DFT results

With r²SCAN, we obtain for the (0001) face of barium indium aluminum oxide Ba₂InAlO₅ (space group P6₃/mmc, #194) (BaO termination above Al, from the bulk band edges) an ionization potential (IP) of 4.7 eV.